First-principles data

Tb2PtAl6Si4 (R-3m), Au substituting for Pt, 1 in 4 by PET-OMat-S (machine-learned potential) -> substitution energy 1.53 eV
tetragonal CdNa2Se4Si (I-42m) by PBEsol -> hole mass (harmonic mean over directions) 0.872 m_e